Calculated properties

Ga7N2P2As3 (P1), S substituting for N (site 2 of 2), 1 in 4 by r2SCAN+D3(BJ)-ATM (remark: doubtful) -> ΔE_sub -1.01 eV
L12 VPd3, Sn atom occupying a Pd lattice site, sublattice concentration 1/24 by r2SCAN (remark: not the ground state) -> unit-cell parameter a 3.901 Å, mean dopant-site bond length (CN = 12) 2.803 Å, per-atom volume change ΔV/V_0 1.442 %